We ran DFT-HSE06 on a Ge dangling bond (backed by three Ge) near the interface of SiO2 on Ge(001) (1.1 Å into the Ge from interface 2, total charge 0, reaction: Ge• + HF → Ge-F + H) (remark: one path at one site in one model; not checked against measurements) and found that its initial-state energy relative to the isolated neutral dangling bond and gas-phase HF is -0.30 eV, its energy of the reaction-path end point relative to the neutral dangling bond and HF at infinite separation is 1.57 eV and its reaction energy at infinite separation of reactants and products is 1.57 eV. We ran RPBE on a Ge dangling bond (backed by three Ge) near the interface of HfO2 on Ge(001) (0.7 Å into the Ge from interface 2, the lower (001) face of Ge against HfO2, total charge 0, reaction: Ge• + HF → Ge-F + H) (remark: one path at one site in one model; the released atom ends up bonded, not free; not checked against measurements) and found that its initial-state energy relative to the isolated neutral dangling bond and gas-phase HF is -0.28 eV and its energy at the top of the minimum-energy path relative to the unreacted neutral dangling bond and isolated HF is -0.28 eV. We ran RPBE on a Si-centred dangling bond with three O neighbours near the interface between nitrided SiO2 and Si0.75Ge0.25(110) strained to Si (6.1 Å into the amorphous SiO2 from interface 1, total charge 0, reaction: Si• + HF → Si-F + H) (remark: one path at one site in one model; the released atom ends up bonded, not free; the reactants have a lower arrangement; not checked against measurements) and found that its initial-state energy relative to the isolated neutral dangling bond and gas-phase HF is 0.01 eV.